Calculated properties

At the r²SCAN level, LiMgPdSn-type VCoRuSi shows an ε″ (interband, 3 eV) of 34 and an ε″ (interband, 5 eV) of 12.

At the r²SCAN+rVV10 level, C16H22STi (space group P-1) shows an average Ti Bader charge of 1.85 e, an average C Bader charge of -0.14 e, an average H Bader charge of 0.04 e and an average S Bader charge of -0.47 e.

At the r²SCAN level, Ca₁₁Pd₄Ag₉ (space group Cmmm) shows a formation energy from the elements of -0.41 eV/atom.

According to r²SCAN+rVV10, C7H15NaO7Te (space group P21) has a formation energy from the elements of -0.64 eV/atom.

According to r²SCAN, Sr₂VO₃(PO₄) (space group Cm) has a formation energy from the elements of -2.99 eV/atom.

At the r²SCAN level, Mg₂RhAg₂ (space group Cmmm) shows an ε″ (interband, 3 eV) of 8.1 and an ε″ (interband, 5 eV) of 3.7.

According to r²SCAN shifted to the HSE06 gap + SOC, AlPoBr (space group P21/c) has a computed absorption threshold measured from the band-gap energy of 0.09 eV, a photon energy hν at the 10 per micron onset of direct absorption of 3.05 eV, a linear absorption coefficient (direct transitions, 589 nm) of 0.00 per μm and an ideal solar cell efficiency η (thickness L = 0.5 μm, direct absorption) of 10.5 %.

According to r²SCAN, FePdAgAu (space group P4mm) has a formation energy from the elements of -0.05 eV/atom.

According to r²SCAN+rVV10, Cs₂ThIBr₅ (space group I4mm) has an electron effective mass for density of states calculations of 17 m_e, a CB effective density of states at 300 K of 1.8e+21 per cm³, a CB1–CB2 separation of 0.11 eV, an effective mass of a hole (m*_h) of 1.4 m_e, an effective hole mass for density of states calculations of 2.9 m_e and a valence band effective density of states N_v at 300 K of 1.2e+20 per cm³.

At the r²SCAN+rVV10 level, C2H8N4O4Se (space group P-1) shows an elastic stiffness constant C11 of 64.8 GPa, an elastic stiffness constant C12 of 10.0 GPa, an elastic stiffness constant C13 of 30.6 GPa, an elastic stiffness constant C22 of 22.8 GPa, an elastic stiffness constant C23 of 12.2 GPa and an elastic stiffness constant C33 of 38.5 GPa.

According to r²SCAN, Zr₃Ti₃CoAs₂ (space group P6̄2m) has a bulk modulus of 143 GPa.

At the r²SCAN level, Ag₃In (space group P6₃/mmc) shows a nearest-neighbour Ag–Ag distance of 2.94 Å and a shortest Ag–In distance of 2.96 Å.